Calculated properties

Crystal & Space group & Case & Theory & Result \\
\hline
Fe3N2(010) surface & Pbcm, orthorhombic & terminated by half a layer of N, with Fe2N beneath & r2SCAN meta-GGA & N surface-atom displacement along the outward normal, referenced to the slab center -0.57 angstrom \\
SrPtSi & P213 & (110) surface, ending in Sr over SrPtSi & r2SCAN meta-GGA & Sr surface-atom displacement along the outward normal, referenced to the slab center -0.24 angstrom \\
CsLaP4O12 & P21 & (100) surface, ending in O over half a plane of O and PO & r2SCAN meta-GGA & O surface-atom displacement along the outward normal, referenced to the slab center 0.05 angstrom \\
Ba5Se4S & Immm & (001) surface, ending in half a plane of BaS over BaSe & r2SCAN+rVV10 & S surface-atom displacement along the outward normal, referenced to the slab center -0.21 angstrom; Ba surface-atom displacement along the outward normal, referenced to the slab center -0.17 angstrom \\
Ge3As2P & C2/m & (20-1) surface, ending in P over 2 As & r2SCAN+rVV10 & P surface-atom displacement along the outward normal, referenced to the slab center 0.00 angstrom \\
Sc2Nb3Ge4 & Pnma & (001) surface, ending in Nb over 2 Ge & r2SCAN meta-GGA & Nb surface-atom displacement along the outward normal, referenced to the slab center -0.20 angstrom \\
F4NO3RbTe(010) surface & P-1, triclinic & F-terminated, with F and O beneath & r2SCAN meta-GGA & F surface-atom displacement along the outward normal, referenced to the slab center -0.08 angstrom \\
As3SbSi2Zn2(001) surface & C2, monoclinic & terminated by half a layer of Sb, with Zn beneath & r2SCAN meta-GGA & Sb surface-atom displacement along the outward normal, referenced to the slab center -0.11 angstrom \\
B7MnY3(100) surface & Cmcm, orthorhombic & B7MnY3-terminated, with B7MnY3 beneath & r2SCAN meta-GGA & Y surface-atom displacement along the outward normal, referenced to the slab center 0.20 angstrom; Mn surface-atom displacement along the outward normal, referenced to the slab center -0.04 angstrom \\
phospham(001) surface & P212121, orthorhombic & N-terminated, with H beneath & r2SCAN meta-GGA & N surface-atom displacement along the outward normal, referenced to the slab center 0.41 angstrom \\
scandium thiophosphate(010) surface & P-1, triclinic & S-terminated, with S and P beneath & r2SCAN+rVV10 & S surface-atom displacement along the outward normal, referenced to the slab center 0.01 angstrom \\
COZr2(0001) surface & R-3m, rhombohedral & terminated by half a layer of O, with Zr beneath & r2SCAN meta-GGA & O surface-atom displacement along the outward normal, referenced to the slab center -0.32 angstrom \\
HfMoSi(001) surface & Pnma, orthorhombic & Hf-terminated, with Si beneath & r2SCAN meta-GGA & Hf surface-atom displacement along the outward normal, referenced to the slab center -0.15 angstrom \\
O4TaV(110) surface & C2/m, monoclinic & O-terminated, with O and V beneath & r2SCAN+U & O surface-atom displacement along the outward normal, referenced to the slab center -0.03 angstrom \\
BeBr2 & Ibam & (120) surface, ending in Br over Be2Br2 & r2SCAN+rVV10 & Br surface-atom displacement along the outward normal, referenced to the slab center -0.01 angstrom \\
Mg2N2Sr(10-11) surface & P-3m1, trigonal & Mg-terminated, with N beneath & r2SCAN meta-GGA & Mg surface-atom displacement along the outward normal, referenced to the slab center -0.21 angstrom \\
CrFInO4(001) surface & C2/m, monoclinic & F-terminated, with InO2 beneath & r2SCAN meta-GGA & F surface-atom displacement along the outward normal, referenced to the slab center 0.46 angstrom \\
Ho2Au2Sn & P42/mnm & (101) surface, ending in HoAu over Sn & r2SCAN meta-GGA & Ho surface-atom displacement along the outward normal, referenced to the slab center -0.28 angstrom; Au surface-atom displacement along the outward normal, referenced to the slab center -0.01 angstrom \\
BiI3-type ferric chloride(10-17) surface & - & Cl-terminated, with Cl and Fe beneath & r2SCAN+U+rVV10 & Cl surface-atom displacement along the outward normal, referenced to the slab center -0.07 angstrom \\
8H-zinc sulphide(10-10) surface & P63mc, hexagonal & terminated by half a layer of Zn2S2, with Zn3S3 beneath & r2SCAN meta-GGA & Zn surface-atom displacement along the outward normal, referenced to the slab center -0.95 angstrom; S surface-atom displacement along the outward normal, referenced to the slab center 0.31 angstrom \\
MgPdY(10-10) surface & P-62m, hexagonal & Y-terminated, with Pd beneath & r2SCAN meta-GGA & Y surface-atom displacement along the outward normal, referenced to the slab center -0.19 angstrom \\
strontium orthosilicate(011) surface & Fddd, orthorhombic & Sr-terminated, with O beneath & r2SCAN meta-GGA & Sr surface-atom displacement along the outward normal, referenced to the slab center -0.29 angstrom \\
AuCu2PSe4(001) surface & I-42m, tetragonal & terminated by half a layer of Cu, with 2 Se beneath & r2SCAN meta-GGA & Cu surface-atom displacement along the outward normal, referenced to the slab center -1.16 angstrom \\
Ba2Bi2O2Se3(010) surface & C2/m, monoclinic & terminated by Se (out of Ba2Bi2O2Se3), with Ba2Bi2O2Se2 (out of Ba2Bi2O2Se3) and Ba2Bi2O2Se3 beneath & r2SCAN+rVV10 & Se surface-atom displacement along the outward normal, referenced to the slab center -0.26 angstrom \\
MgTe2Zn(110) surface & I-42d, tetragonal & Te-terminated, with MgZn beneath & r2SCAN+rVV10 & Te surface-atom displacement along the outward normal, referenced to the slab center 0.18 angstrom \\
C10H8CdClN3O2 & P-1 & (010) surface, ending in Cl over 2 H & r2SCAN+rVV10 & Cl surface-atom displacement along the outward normal, referenced to the slab center -0.27 angstrom \\
TiV2C2 & Immm & (011) surface, ending in V over C & r2SCAN meta-GGA & V surface-atom displacement along the outward normal, referenced to the slab center -0.12 angstrom \\
CuLaMgSe3(101) surface & P21/m, monoclinic & Se-terminated, with Mg beneath & r2SCAN meta-GGA & Se surface-atom displacement along the outward normal, referenced to the slab center -0.05 angstrom \\
Bi3MnRh(010) surface & Cmmm, orthorhombic & Bi-terminated, with 2 Bi beneath & r2SCAN+rVV10 & Bi surface-atom displacement along the outward normal, referenced to the slab center -0.05 angstrom \\
cubic zirconium dioxide(211) surface & - & terminated by half a layer of ZrO2, with ZrO2 beneath & r2SCAN meta-GGA & Zr surface-atom displacement along the outward normal, referenced to the slab center -0.28 angstrom; O surface-atom displacement along the outward normal, referenced to the slab center 0.14 angstrom \\
Li2Pt(10-11) surface & P6/mmm, hexagonal & Li-terminated, with Pt beneath & r2SCAN meta-GGA & Li surface-atom displacement along the outward normal, referenced to the slab center 0.50 angstrom \\
Sc5WRu6 & Cmmm & (100) surface, ending in Sc5WRu6 over Sc5WRu6 & r2SCAN meta-GGA & W surface-atom displacement along the outward normal, referenced to the slab center -0.24 angstrom; Ru surface-atom displacement along the outward normal, referenced to the slab center -0.10 angstrom \\